DFT results

[r2SCAN on r2SCAN+rVV10 geometries] Mo(110)-(2×1)-O (θ = 1/2, 3-fold hollow sites), surface Mo atom (bonded to 2 O and 10 Mo, and to N of the adsorbate; 1.0 Å below the adsorbate-free surface's top heavy atom) beside reacted Hf(NMe2)4 (split into C6H18HfN3 (on Mo and O) and C2H6N (on Mo)), adsorption density 0.89 nm⁻² (remark: other products may be lower): ground-state q_Bader(Mo) = 0.81 e, Mo Bader charge (core-hole state, incl. hole charge) = 0.35 e
[rev-vdW-DF2] CH2CNHCH2(a) → CH2CNHCH(a) + H(a) on the Rh(111) facet (remark: this method missed its lab check): activation energy from the adsorbed reactant = 0.70 eV
[PW6B95-D3(BJ)//ωB97X-D3(BJ)] the gas-phase ligand exchange TaF5 + SiH2Cl2 → TaHF4 + SiHCl2F (remark: not checked against measurements): heat of reaction ΔH at 298 K = 27.3 kJ mol⁻¹
[HSE06 on r2SCAN geometries] amorphous In-Zn mixed oxide with a molar In-to-Zn ratio of 1:3, H atom (of a hydroxyl; nearest O at 0.995 and 1.72 Å; its O has Zn at 1.99 Å (which has 4 O), Zn at 2.01 Å (4 O), Zn at 2.02 Å (4 O)) at interstitial H (charge +1; as a hydroxyl; nearest metals Zn at 2.5 Å, Zn at 2.5 Å, Zn at 2.5 Å, Zn at 2.6 Å and Zn at 2.7 Å) (remark: such values missed their lab check, which had only other elements; a learned potential made the glass): C_Q(²H) = 0.208 MHz, ηQ = 0.02
[transition-state theory on r2SCAN+rVV10] clean ruthenium (0001) surface, reaction [C2H5O]* + MoCl5 → Cl* + [C2H5O]MoCl4 at a full inhibitor layer of ethanol (bound by EtOH → C2H5O* + ½ H2; 5.7 per nm²), 1.57 nm² surface unit cell, gas-phase pressure of 10 Pa (remark: not checked against measurements; a lower path may exist; from a constrained structure, not a true saddle; the adsorbed precursor is ionized, so this holds only at about one per cell; the products lie above the transition state; the separated products may be too high; the top may be a constrained point on the way into the layer; with estimated vibrations): base-10 logarithm of the per-site net rate in s⁻¹ at 250 °C, assuming no competing reactions = 3.8, base-10 logarithm of the per-site net rate in s⁻¹ at 400 °C, assuming no competing reactions = 4.0, base-10 logarithm of the per-site net rate in s⁻¹ at 550 °C, assuming no competing reactions = 3.8
[transition-state theory on rev-vdW-DF2//r2SCAN+rVV10] clean copper (111) surface, reaction [C4H9S]* + HfCp(NMe2)3 → NMe2* + [C4H9S]Hf(C5H5)(NMe2)2* (HfCp(NMe2)3 = (cyclopentadienyl)tris(dimethylamido)hafnium) at a full inhibitor layer of diethyl sulfide (bound by Et2S → C4H9S* + ½ H2; 2.7 per nm²), less one molecule per cell,, 1.48 nm² surface unit cell, gas-phase pressure of 10 Pa (remark: not checked against measurements; an unconfirmed saddle; with estimated vibrations): log10[k(250 °C)/s⁻¹] for the adsorbed precursor state reacting = -6.7
[optB88-vdW//rev-vdW-DF2] elementary step Al(C2H5)Cl* → Al(C2H5)* + Cl* on the Al-terminated (110) surface of γ-TiAl (remark: this method puts whole depositions too far uphill): surface reaction energy ΔE, each adsorbate in its own cell = 0.16 eV
[HSE06 on r2SCAN geometries] non-crystalline In–Ga–Zn oxide with [In]:[Ga]:[Zn] = 3:1:2, In atom (bonded to 6 O; to 5 O without the defect; 3.86 Å from the defect) at interstitial H (charge +1; as a hydroxyl; nearest metals Zn at 2.3 Å, Zn at 2.3 Å, Zn at 2.5 Å, In at 2.6 Å and In at 2.7 Å) (remark: such values missed their lab check, which had only other elements; a learned potential made the glass; the sign means little, as η is near 1): ¹¹⁵In C_Q = 131 MHz
[scalar-relativistic r2SCAN] an isolated pair of neutral Kr and Tl atoms, lowest electronic state found, spin-unrestricted: mean-square total spin ⟨S²⟩ at a distance of 2.4 Å = 0.75, mean-square total spin ⟨S²⟩ at a distance of 2.6 Å = 0.75, mean-square total spin ⟨S²⟩ at a distance of 2.8 Å = 0.75, mean-square total spin ⟨S²⟩ at a distance of 3 Å = 0.75, mean-square total spin ⟨S²⟩ at a distance of 3.25 Å = 0.75, mean-square total spin ⟨S²⟩ at a distance of 3.5 Å = 0.75
[HSE06 hybrid DFT] interstitial O near the interface of amorphous HfO2 on amorphous SiO2, 1.8 Å into the amorphous HfO2 from interface 2, bonded to 4 Hf at charge +2, bonded to 2 Hf + 1 Si at charge -2 (remark: one site in one model; a metastable level; includes a wider rearrangement of the stack; the defect moves or rebonds away from this site; not converged with the cell's size; this method missed its lab check): thermodynamic charge-state transition energy (+1/0) measured from the valence band top of amorphous SiO2 = 1.45 eV, separation between the amorphous SiO2 conduction-band edge and the +1/0 trap level, EC − Et = 6.02 eV, thermodynamic charge-state transition energy (0/-1) measured from the valence band top of amorphous HfO2 = 2.10 eV, separation between the amorphous HfO2 conduction-band edge and the 0/-1 trap level, EC − Et = 3.45 eV, thermodynamic charge-state transition energy (0/-1) measured from the valence band top of amorphous SiO2 = 2.59 eV, separation between the amorphous SiO2 conduction-band edge and the 0/-1 trap level, EC − Et = 4.88 eV
[optB88-vdW//rev-vdW-DF2] CH2CCH2 on the Si-terminated IrSi(011) surface (axes b < a < c) (remark: the same calculation in rev-vdW-DF2 missed its lab check on binding energies): harmonic ΔG_ads at 200 °C, 10 Pa = -0.27 eV, harmonic ΔG_ads at 300 °C, 10 Pa = 0.01 eV, harmonic ΔG_ads at 400 °C, 10 Pa = 0.29 eV
[r2SCAN meta-GGA] alpha-quartz SiO2 (P3221), As on Si's site next to Ge on Si's site, charge +1, atom: Ge with 4 O at 1.72 to 1.80 Å, part of the defect: Ge Bader charge q (ground state) = 2.57 e
[DFT (PBEsol)] Cl at the Σ9 (221)[1-10] symmetric tilt grain boundary in fcc Ir, 1.13 solute atoms per nm² (remark: the same calculation in r2SCAN missed its lab check): segregation energy at the most stable site, relative to the most stable site in bulk Ir (negative = bound) = -1.79 eV
[HSE06 on r2SCAN+rVV10 geometries] brookite TiO2 with 2 Bi for Ti and 1 O vacancy in 8 formula units, lowest arrangement found, stress-free (remark: the same calculation in r2SCAN+rVV10 missed its lab check; the brookite cell is partly reconstructed; these methods wrongly put other TiO2 phases below rutile; the brookite cell's phonons weren't tested): energy difference ΔE relative to the rutile structure = -84.3 meV per formula unit
[DFT (PBEsol)] 1L-Ga2Se3 (α-In2Se3 type), at +4% biaxial strain, in a form with sixfold metals and the middle anion moved along a lattice vector, on the polar form's lattice (remark: not checked against measurements): energy measured from that of the polar configuration = 20.81 meV per 5-atom cell
[PBE0-D3(BJ)//ωB97X-D3(BJ)] gaseous CoS2⁺, quintet, rearranged, cation of: cobalt disulfide (remark: the triplet is spin-contaminated, so the true gap may differ much; a ground state's spin is unsure): electronic energy difference (triplet minus quintet) = 0.08 eV
[r2SCAN+rVV10//rev-vdW-DF2] SiHI2 adsorbed on Si-terminated tetragonal MoSi2(112) precovered with 12.1 O per nm², 1.24 nm² cell (remark: the same calculation in rev-vdW-DF2 missed its lab check on clean surfaces; the surface itself rearranges; the layer has a lower arrangement that the search missed; may include a further rebuilding of the surface): formation energy referenced to gas-phase HI, SiH4 and H2 = -2.15 eV
[rev-vdW-DF2] clean TiN(100) surface, ordered monolayer of the sulfonic acid C12H26O3S (R-SO3H → RSO3* + ½ H2, R = dodecyl), coverage 4.48 molecules nm⁻², 2 per surface cell (remark: this kind of calculation missed its lab check; such changes were mostly too negative): work function shift ΔΦ on coating = 0.73 eV
[a collision-limit estimate on ωB97M(2)//PBE0-D3(BJ)] gas-phase reaction SnCl3(NSi2H6) → SnCl3 + NSi2H6, NSi2H6: disilylamido (remark: not checked against measurements): log10 of the upper-bound first-order rate constant (s⁻¹) in the high-pressure limit at 200 °C = -17.6, log10 of the upper-bound first-order rate constant (s⁻¹) in the high-pressure limit at 300 °C = -11.1, log10 of the upper-bound first-order rate constant (s⁻¹) in the high-pressure limit at 400 °C = -6.5
[r2SCAN meta-GGA] non-crystalline In–Ga–Zn oxide with [In]:[Ga]:[Zn] = 2:1:2, O atom (bonded to 1 Ga and 3 Zn; 3.88 Å from the defect) at interstitial H (charge -1; as a hydroxyl; nearest metals Ga at 2.4 Å, Zn at 2.4 Å, Zn at 2.6 Å, Zn at 2.7 Å and Zn at 2.9 Å) (remark: not checked against measurements; a learned potential made the glass; metals trap two of the electrons, and in HSE06 such forms are almost never as stable as charge +1; includes a lasting rearrangement of the glass; without the cell's charged background, about 0.2 eV higher per unit of positive charge; with the core hole its sign may differ): initial-state ΔBE(O 1s) vs. the O mean in the defect-free film = 0.51 eV, initial-state O 1s core-level binding energy shift relative to the same atom in the defect-free structure = -0.02 eV
[HSE06 ΔSCF on r2SCAN+rVV10 geometries] clean hexagonal La2O3(0001), O atom (in CH3O; bonded to C, and to 3 La of the surface; accepting an H bond from O) of reacted MeOH (split into CH3O (on La) and H (on La and O)), adsorption density 0.83 nm⁻² (remark: its lab check passed, but had no case like this; the substrate's O line converged slowly; other products may be lower; a little less sure, as it converged slowly): O 1s binding energy shift relative to the substrate peak = 1.90 eV
[r2SCAN on r2SCAN+rVV10 geometries] bare alpha-Al2O3 (0001), Cl atom (in Cl3Sn; bonded to Sn, and to Al of the surface; one of 3 alike) of reacted SnCl4 (split into Cl3Sn (on Al and O) and Cl (on Al)), adsorption density 0.73 nm⁻² (remark: other products may be lower; less sure, as electrons probably drifted into a level that the hole pulls down): Cl Bader charge (core-hole state, incl. hole charge) = 0.05 e, Bader electrons gained by the adsorbate upon core-hole creation (overestimates the charge transfer) = 0.29
[ωB97M-V//ωB97X-D3(BJ)] the gas-phase dissociation Mn(MeCp)(CO)⁻ → Mn(MeCp)⁻ + CO (remark: not checked against measurements; spin-contaminated): ΔE_diss(0 K) = 0.41 eV
[HSE06 hybrid DFT] 50 cation% Zr-substituted m-phase HfO2 (P21/c) with sequential dopant filling of contiguous cation layers stacked along the a direction of the polar phase, Hf16Zr16O64 supercell, zero stress: shortest axis of the pseudocubic unit cell = 5.138 Å, intermediate-length cell edge in the pseudocubic setting = 5.186 Å, longest pseudocubic lattice constant = 5.313 Å
[HSE06 on r2SCAN geometries] amorphous In-Ga-Zn oxide (In:Ga:Zn = 1:4:1), O atom (bonded to 1 In, 1 Ga and 1 Zn at 1.84 to 2.07 Å) (the lower in coupling of 2 such), defect-free, quenched sample 1 (remark: such values missed their lab check; a learned potential made the glass): ¹⁷O C_Q = 3.29 MHz
[DFT (PBEsol)] Pt_3/graphene, without surface reaction (remark: the same calculation in r2SCAN+rVV10 missed its lab check): energy of the heaped or upright form less the flat-lying form = -1.14 eV
[r2SCAN meta-GGA] Si substituting for Ni at the Σ3 (112)[1-10] symmetric tilt grain boundary in CsCl-type NiAl, one solute atom per 0.80 nm² (remark: not checked against measurements): effect of solute on work of separation, per solute atom, Rice-Wang (positive = cohesion-enhancing, negative = embrittling), ground-state solute site on either fracture surface = -1.84 eV, solute-induced change in work of separation, with the solute at its most stable site on either fracture surface = -0.37 J m-2, ΔE_seg,surf vs substitutional site in bulk NiAl, most stable site on either fracture surface, negative if bound = -2.43 eV
[HISS] O-site N in amorphous Ga-Zn mixed oxide ([Ga]:[Zn] = 1:1), on a threefold-coordinated O site with Ga neighbors at 1.88, 1.88 and 1.97 Å in the pristine host (remark: a learned potential made the glass; not checked against measurements, and a related check on crystals missed; a single hole may be bound too weakly; one site in one model): effective U parameter (correlation energy) = 0.62 eV
[ωB97M-V without VV10//ωB97X-D3(BJ)] gaseous FeBr(CO)4, name: bromotetracarbonyliron (remark: not checked against measurements): α_iso (static, electronic) = 16.3 Å3
[PBEsol ΔSCF on r2SCAN+rVV10 geometries] hydroxyl-covered monoclinic HfO2(-111) with OH densities of 2.3 nm⁻² (terminal) and 2.3 nm⁻² (bridging), Hf atom (bonded to 4 O, and to 2 O of the surface) of intact adsorbed Hf(OMe)4, adsorption density 0.76 nm⁻² (remark: its lab check passed, but had no case like this; its calibration, in a metal, may not carry over; a bond of the surface opens; less sure for a transition metal in a compound): Hf 4f7/2 XPS peak position on a binding-energy scale zeroed at the adsorbate-free surface's vacuum level and calibrated with one measured line = 21.06 eV
[transition-state theory on rev-vdW-DF2//r2SCAN+rVV10 (no better than guessing on published processes)] bare TiN(100) versus amorphous Si3N4 with 4.3 NH2 and 4.3 NH per nm², initial uptake of RuO4 after the inhibitor trichloro(propyl)silane (100 Pa; a full layer wherever it stays), precursor at 10 Pa (remark: this method missed its lab check on sticking probabilities; first steps on ideal surfaces, not a film's selectivity; one patch of a glass that a learned potential made; the slab has a lower form; this approach missed its lab check on selectivity; uptake on Si3N4 may be too low; uptake on TiN(100) may be too high): decimal log of the ratio of uptake rates on TiN(100) and on Si3N4 at 150 °C = 12.5, decimal log of the ratio of uptake rates on TiN(100) and on Si3N4 at 250 °C = 11.0
[PBE0-D3(BJ)//ωB97X-D3(BJ)] reaction TaCl4Br(g) + e⁻ → TaCl4⁺(g) + Br⁻(g) + e⁻ (remark: not checked against measurements): thermodynamic energy threshold E_thr at 0 K = 6.84 eV